Calculated properties

When Al4Co2Sc3 (P-6) (spins ferromagnetic) is calculated with optB86b-vdW, the total magnetic moment per atom is 0.06 μ_B/atom.
We ran DFT (PBEsol) on CaCoIn (Pnma) (on the lattice of CaRhIn) and found that its total magnetic moment per atom is 0.03 μ_B/atom.